First-principles data

Within LDA, ordered Cd₀.₇₅Hg₀.₂₅S₀.₅Te₀.₅ [P3m1, #156] is found to have an E_form of -0.40 eV atom⁻¹. MgS₄Se₂Zn₅ [P3m1, #156] was studied in LDA, where its E_form equals -0.91 eV atom⁻¹. ordered Ba₀.₅Ca₀.₅InN [Imma, #74] was studied in PET-OMAD-S (machine-learned potential), where its E_form equals -0.45 eV atom⁻¹. Within r²SCAN, MgZn2S2Se [Imm2] is found to have an E_form of -1.14 eV atom⁻¹.